When the Al self-interstitial in Al$_4$Ca (space group I4/mmm) is calculated with RPBE + defect scattering theory (remark: not checked against measurements; less reliable, as a host atom has left its site), the direction-averaged residual resistivity per atomic percent in the dilute limit is 20.7 μΩ cm per at.%.

When a Sc substitutional in tantalum (Ta) (space group Im$\bar{3}$m) is calculated with LAK + defect scattering theory, the Δρ$_0$/c in the dilute limit is 2.80 μΩ cm per at.%.

We ran r2SCAN + defect scattering theory on C in an interstitial position in Al$_3$Li (space group Pm$\bar{3}$m) (remark: not checked against measurements) and found that its Δρ$_0$/c in the dilute limit is 10.6 μΩ cm per at.%.

When C in an interstitial position in iridium (Ir) (space group Fm$\bar{3}$m) is calculated with LAK + defect scattering theory (remark: spin-orbit coupling would change it), the Δρ$_0$/c in the dilute limit is 2.19 μΩ cm per at.%.

We ran r2SCAN + defect scattering theory on a Li substitutional in niobium (Nb) (space group Im$\bar{3}$m) and found that its Δρ$_0$/c in the dilute limit is 3.79 μΩ cm per at.%.

We ran r2SCAN + defect scattering theory on F in an interstitial position in IrAl (space group Pm$\bar{3}$m) (remark: not checked against measurements; may not be converged with the cell's size; spin-orbit coupling would change it) and found that its Δρ$_0$/c in the dilute limit is 14.6 μΩ cm per at.%.

When off-center Cl on Ta's site in TaSi2 (space group P6222) is calculated with LAK + defect scattering theory (remark: not checked against measurements), the direction-averaged residual resistivity per atomic percent in the dilute limit is 65.0 μΩ cm per at.%.

When Ru in an interstitial position in cobalt disilicide (CoSi$_2$) (space group Fm$\bar{3}$m) is calculated with PBEsol + defect scattering theory (remark: not checked against measurements), the Δρ$_0$/c in the dilute limit is 9.60 μΩ cm per at.%.